First-principles data

With RPBE, we obtain for O in the core of the Σ13 (431)[-111] STGB in FCC Cu (number of solute atoms per unit GB area = 1.02 nm⁻²) (remark: the same calculation in r2SCAN missed its lab check) a segregation energy at the most favorable segregation site, referenced to the lowest-energy bulk Cu site (negative means segregation is favorable) of -1.05 eV.